Computed values

| compound | case | theory | remark | result |
|---|---|---|---|---|
| NH2/NH-terminated amorphous Si3N4 (4.3 NH2/nm², 4.3 NH/nm²) | reaction N-H* + SiPh(OMe)3 → N-SiPh(OMe)2* + MeOH (SiPh(OMe)3 = trimethoxy(phenyl)silane), simulation cell cross-section 1.16 nm² | ωB97M-V//r²SCAN+rVV10 | r2SCAN+rVV10 missed its lab check on barriers; its edge-sharing tetrahedra may be unusually reactive; one patch of a glass that a learned potential made; the adsorbed and transition states count from slightly different forms of the surface; the slab has a lower form | ETS − EIS, with the adsorbed state as initial state (IS) 1.45 eV |
| otherwise clean Si(111)2×2 with adatoms | reaction H* + H* → H2(g) (recombinative desorption) at an adatom and the nearest rest atom (Si-H and Si-H), periodic surface cell, 1.54 nm² | r²SCAN+rVV10 | this method missed its lab check on barriers | activation barrier 2.36 eV; activation energy of the reverse reaction starting from the adsorbed products 0.69 eV |
| clean α-Al2O3(0001) surface | etch step CH2F2(g) → CH2F (on 1 O) + F (on 1 Al) (CH2F2 breaking its C-F bond), supercell cross-section 1.37 nm² | r²SCAN+rVV10 | not checked against measurements | E(TS) − E(adsorbed reactants) 0.76 eV; transition-state energy relative to the separated reactants -0.20 eV; ΔE‡_rev 1.94 eV |
| amorphous SiO2 with 4.1 OH per nm², carrying the product of O-H* + RuCpEt(CO)2 → O-Ru(C5H5)(CO)2* + C2H6 | reaction Ru(C5H5)(CO)2* + H2 → RuH(CO)2* + CpH, simulation cell cross-section 1.45 nm² | optB88-vdW//r²SCAN+rVV10 | not checked against measurements; one patch of a glass that a learned potential made; the precursor's own reaction is doubtful; the slab has a lower form | ETS − EIS, with the adsorbed state as initial state (IS) 1.79 eV; transition-state energy relative to the separated reactants 1.68 eV; reaction energy between isolated reactants and isolated products 1.47 eV |
| clean Si0.5Ge0.5(100)-p(2×2) with buckled dimers | reaction SiH3Me → SiH2Me* + H* (SiH3Me = methylsilane), simulation cell cross-section 1.22 nm² | HSE06-D3(BJ)//r²SCAN+rVV10 | r2SCAN+rVV10 missed its lab check on barriers; a lower path may exist; one random arrangement of the alloy | ETS − EIS, with the adsorbed state as initial state (IS) 0.48 eV; transition-state energy relative to the separated reactants -0.25 eV |
| clean Si(001)-(2×1) surface, εxx = εyy = −3.0% | reaction Ga (second layer) + Si (top layer) → Ga (top layer) + Si (second layer) (direct exchange between the top two layers; the two bonded atoms swap places directly, with no adatom or vacancy to help), periodic surface cell, 2.22 nm² | HSE06-D3(BJ)//r²SCAN+rVV10 | not checked against measurements; its electronic state is in doubt | ΔE‡ (from an intermediate) 1.03 eV; backward reaction barrier 1.52 eV |
| clean GaN(10-10) | etch step *GaCl + Cl2(g) → *GaCl-Cl + Cl (on 1 N) (Cl2 splitting its Cl-Cl bond; once the site has reacted with 1 Cl2), 0.99 nm^2 surface supercell | ωB97M-V//r²SCAN+rVV10 | not checked against measurements; a barrierless path may exist; a higher saddle may lie on the way; a lower path may exist; the saddle covers only a later part of the step | reaction barrier with respect to the path's starting point 0.60 eV; transition-state energy relative to the separated reactants -2.36 eV |
| 4H-SiC(0001) surface with each topmost Si atom capped by one OH | etch step (*C)3Si(OH) + HBr(g) → (*C)2SiBr(OH) + *CH (HBr breaking the Si-C back bond), supercell cross-section 0.98 nm² | HSE06-D3(BJ)//r²SCAN+rVV10 | r2SCAN+rVV10 missed its lab check on barriers; on the hexagonally stacked one of this polytype's two terraces | E(TS) − E(adsorbed reactants) 3.80 eV; transition-state energy relative to the separated reactants 3.47 eV; energy barrier for the reverse reaction, starting from an intermediate 0.85 eV; overall energy barrier (largest rise from any state to a later one) 3.80 eV |